First-principles data

When C16H14CuN8 (space group P21/c) is calculated with r²SCAN+rVV10, the electron DOS mass mde is 17 m0, the Nc at room temperature is 1.8e+21 cm^-3, the separation between the lowest conduction band and the next one of the same spin is 0.00 eV, the energy offset to the CBM of the other spin channel is 0.76 eV, the hole DOS mass mdh is 13 m0 and the 300 K effective density of valence-band states NV is 1.2e+21 cm^-3.
When MnCaSrS3 (space group Cmcm) is calculated with r2SCAN, the electron DOS mass mde is 0.70 m0, the Nc at room temperature is 1.5e+19 cm^-3, the separation between the lowest conduction band and the next one of the same spin is 0.34 eV, the effective mass of holes is 3.6 m0, the hole DOS mass mdh is 5.8 m0 and the 300 K effective density of valence-band states NV is 3.5e+20 cm^-3.
We ran r2SCAN on double perovskite OsPr2LiO6 and found that its electron DOS mass mde is 3.4 m0, its Nc at room temperature is 1.6e+20 cm^-3, its separation between the lowest conduction band and the next one of the same spin is 0.11 eV, its effective mass of holes is 2.9 m0, its hole DOS mass mdh is 3.4 m0 and its 300 K effective density of valence-band states NV is 1.6e+20 cm^-3.
We ran r2SCAN on SnSr2 (space group Fm-3m) and found that its electron DOS mass mde is 1.2 m0, its Nc at room temperature is 3.3e+19 cm^-3, its energy distance from the lowest conduction band to the next is 1.04 eV, its effective mass of holes is 1.7 m0, its hole DOS mass mdh is 7.5 m0 and its 300 K effective density of valence-band states NV is 5.2e+20 cm^-3.
When FeGeO3 clinopyroxene (space group C2/c) is calculated with r²SCAN+U, the electron DOS mass mde is 0.37 m0, the Nc at room temperature is 5.6e+18 cm^-3, the separation between the lowest conduction band and the next one of the same spin is 1.59 eV, the effective mass of holes is 13 m0, the hole DOS mass mdh is 11 m0 and the 300 K effective density of valence-band states NV is 9.6e+20 cm^-3.
When C12H12CuN2O6 (space group Cc) is calculated with r²SCAN+rVV10, the electron DOS mass mde is 15 m0, the Nc at room temperature is 1.4e+21 cm^-3, the separation between the lowest conduction band and the next one of the same spin is 0.68 eV, the hole DOS mass mdh is 13 m0, the 300 K effective density of valence-band states NV is 1.2e+21 cm^-3 and the spacing between the uppermost valence band and the next one of like spin is 0.31 eV.
We ran r2SCAN on Ca5AlTi3NbSi5O25 (space group P-1) and found that its electron DOS mass mde is 3.0 m0, its Nc at room temperature is 1.3e+20 cm^-3, its energy distance from the lowest conduction band to the next is 0.02 eV, its effective mass of holes is 7.1 m0, its hole DOS mass mdh is 7.4 m0 and its 300 K effective density of valence-band states NV is 5e+20 cm^-3.
We ran r²SCAN+rVV10 on BiAg2Cs4Sb (space group Amm2) and found that its electron DOS mass mde is 0.78 m0, its Nc at room temperature is 1.7e+19 cm^-3, its energy distance from the lowest conduction band to the next is 0.03 eV, its effective mass of holes is 2.7 m0, its hole DOS mass mdh is 3.3 m0 and its 300 K effective density of valence-band states NV is 1.5e+20 cm^-3.
We ran r2SCAN on zircon-type VHoO4 and found that its electron DOS mass mde is 1.2 m0, its Nc at room temperature is 3.3e+19 cm^-3, its energy distance from the lowest conduction band to the next is 0.59 eV, its effective mass of holes is 4.2 m0, its hole DOS mass mdh is 6.2 m0 and its 300 K effective density of valence-band states NV is 3.8e+20 cm^-3.
We ran r²SCAN+rVV10 on C7H7ClN4 (space group P21/c) and found that its electron DOS mass mde is 8.8 m0, its Nc at room temperature is 6.6e+20 cm^-3, its energy distance from the lowest conduction band to the next is 0.00 eV, its effective mass of holes is 7.9 m0, its hole DOS mass mdh is 8.5 m0 and its 300 K effective density of valence-band states NV is 6.2e+20 cm^-3.
When Ti4MnNiZnMgO12 (space group P1) is calculated with r²SCAN+U, the electron DOS mass mde is 13 m0, the Nc at room temperature is 1.2e+21 cm^-3, the separation between the lowest conduction band and the next one of the same spin is 0.01 eV, the effective mass of holes is 24 m0, the hole DOS mass mdh is 17 m0 and the 300 K effective density of valence-band states NV is 1.8e+21 cm^-3.
When TaRhBa2O6 (space group Fm-3m) is calculated with r2SCAN, the electron DOS mass mde is 4.2 m0, the Nc at room temperature is 2.2e+20 cm^-3, the energy distance from the lowest conduction band to the next is 0.00 eV, the effective mass of holes is 2.4 m0, the hole DOS mass mdh is 12 m0 and the 300 K effective density of valence-band states NV is 1.1e+21 cm^-3.